Simulation summary

r2SCAN on r2SCAN+rVV10 geometries predicts that an N atom (bonded to 2 C and Hf; N-C 1.40 to 1.46 Å, N-Hf 2.11 Å; one of 3 alike) of intact adsorbed Hf(NEt2)4 on Ru(0001) surface with a 1/4 ML p(2×2) oxygen adlayer in hcp hollow sites (adsorbate coverage of 0.57 per nm²) has a Bader charge on N in the ground state of -1.29 e, a Bader atomic charge q(N) in the core-hole final state, hole charge counted of -1.23 e and an increase in the adsorbate's Bader electron population with the core hole (an overestimate of the charge transfer) of 0.57.
r²SCAN predicts that a vacancy–Zr defect pair (VAl–ZrAl) in aluminum nitride (q = -2) has a Bader charge on a single N atom at 1.6 Å from the defect centre of -2.02 e, a Bader charge on a single N atom at 1.8 Å from the defect centre of -2.30 e, a N Bader charge averaged over 2 atoms located 2.7 Å from the center of the defect of -2.23 e, an Al Bader charge averaged over 2 atoms located 2.7 Å from the center of the defect of 2.39 e, a N Bader charge averaged over 2 atoms located 3.0 Å from the center of the defect of -2.32 e and an Al Bader charge averaged over 3 atoms located 3.4 Å from the center of the defect of 2.40 e.